Calculated properties

4H-SiC (P63mc), S on C's site next to Sc on Si's site, 4H polytype, charge +1, on the C site with 4 Si at 1.89 Å and the Si site with 4 C at 1.88 to 1.89 Å, atom: Sc with 4 C at 2.07 to 2.37 Å, 1 S at 2.46 Å and 3 Si at 2.68 Å, part of the defect | HSE06 ΔSCF on r2SCAN geometries (remark: such values missed their lab check, which had only other elements) | Sc 2p core-level binding energy shift relative to substitutional Sc on the Si site in charge state -1: 0.65 eV